Computed values

[r2SCAN] BiTlF6 [Fm-3m], [001] axis strained uniaxially by -1.2%: theoretical E_gap = 2.45 eV
[HSE06] Ta4MoIr3 [I4/mmm]: theoretical E_gap = 0.00 eV
[r2SCAN] Ni3Co2 [Cmmm]: theoretical E_gap = 0.00 eV
[v2-sregTM] PBr5 [P4/nmm]: theoretical E_gap = 0.00 eV
[TPSS] wolframite InTaO4 [P2/c], [100]–[010] shear strain: +1.5%: theoretical E_gap = 3.80 eV
[CAM-B3LYP] Al3BP4 [R3m]: theoretical E_gap = 5.15 eV
[r2SCAN] Sr2Mo2CP2 [C2/m], (100) plane strained biaxially by +1%: theoretical E_gap = 0.00 eV
[r²SCAN+rVV10] InBi [P4/nmm], [110] axis strained uniaxially by +2%: theoretical E_gap = 0.00 eV